Computed values

- Zn3Se2Te (Pmm2): PBEsol heat of formation -0.56 eV/atom
- Al5GaAs6 (C222): r²SCAN calculated direct band gap 1.806 eV
- Zn5Cd2S5Te2 (R3m): vdW-DF2 heat of formation -0.72 eV/atom
- Zn3CdTe2Se2 (Amm2): vdW-DF3-opt1 hole conductivity effective mass (directional harmonic mean) 0.164 m_0